First-principles data

compound & symmetry & case & method & remark & result \\
\hline
La$_{10}$Se$_{19}$ (lanthanum selenide) & P4$_{2}$/n, No. 86 & $\mathrm{P_{Se}}$, Wyckoff position 8g (0.07, 0.61, 0.75) & r2SCAN+rVV10 with HSE06 band edges & further charges may be stable & (-/+) charge transition level above the VBM 0.27 eV; (-/+) charge transition level below the CBM 0.78 eV \\
Mg2GeS4 & Pnma & Mg on Ge's site & HSE06 & - & (0/2+) charge transition level above the VBM 1.15 eV; (0/2+) charge transition level below the CBM 2.35 eV; (2-/0) charge transition level above the VBM 1.27 eV; (2-/0) charge transition level below the CBM 2.23 eV \\
monoclinic ZrO$_{2}$ & P2$_{1}$/c, No. 14 & $\mathrm{Vac_{Zr}}$–$\mathrm{Ge_{Zr}}$ pair & HSE06 & the host may rearrange around Ge_Zr–v_Zr(0); the host may rearrange around Ge_Zr–v_Zr(-2) & (2-/0) charge transition level above the VBM 1.90 eV; (2-/0) charge transition level below the CBM 3.31 eV \\
RbYS$_{2}$ (rubidium yttrium sulfide) & R$\bar{3}$m, No. 166 & $\mathrm{Rb_{Y}}$ & r2SCAN+rVV10 with HSE06 band edges & further charges may be stable & (2-/-) charge transition level above the VBM 1.07 eV; (2-/-) charge transition level below the CBM 2.20 eV \\